La2Ti2SiO9 (C2/m, #12), scandium incorporated on the lanthanum sublattice (Sc_La) (7-fold site), 1 out of 4 by r2SCAN meta-GGA (remark: doubtful: the result may have an error that comes from the set-up or the analysis) -> average nearest-neighbor distance at the 7-coordinate dopant site 2.374 angstrom
Co2PBr (P-6m2), Fe substituting for Co, 25% Fe by DFT (PBE) (remark: doubtful) -> average nearest-neighbor distance at the 7-coordinate dopant site 2.507 angstrom, relative change in volume per atom 2.126 %